First-principles data

Calculations on LaY₂Mg₃RhIr₂ [Amm2] with DFT (r2SCAN) yield a V_zz(Ir) of 15.3 ×10²¹ V/m², an electric field gradient asymmetry η at the iridium nucleus of 0.78, a magnitude of e²qQ/h at the Ir site of 302 MHz and a highest nuclear quadrupole resonance frequency of iridium of 166 MHz. Calculations on Ag3Pd3IrO8 [C2/m] with DFT (r2SCAN) yield a V_zz(Ir) of -17.7 ×10²¹ V/m², an electric field gradient asymmetry η at the iridium nucleus of 0.84, a magnitude of e²qQ/h at the Ir site of 350 MHz and a highest nuclear quadrupole resonance frequency of iridium of 194 MHz.